| Crystal | Symmetry | Theory | Result |
|---|---|---|---|
| TlRbO2 | R-3m, #166 | r2SCAN | linear pressure coefficient of Eg 45.3 meV/GPa; computed ∂Eg/∂(ln V) -3.76 eV; computed dE_g^dir/d ln V -4.06 eV; bulk modulus 83.0 GPa |
| Ti3Pd2Zn | P4mm | r2SCAN | mean Bader atomic volume of titanium 12.2 Å³; mean Bader atomic volume of palladium 20.3 Å³; mean Bader atomic volume of zinc 15.1 Å³ |
| AgPuF6 | P-31c | r2SCAN | E_above_hull 57 meV/atom; cohesive energy (E_coh) 4.30 eV atom⁻¹; crystallographic density Dx 5.35 g/cm^3; energy of formation including the spin-orbit interaction -2.919 eV atom⁻¹ |
| Ta3HfCa3N8 | R-3m, #166 | r2SCAN | imaginary part of the interband dielectric function at 3 eV 9.6; imaginary part of the interband dielectric function at 5 eV 3.3 |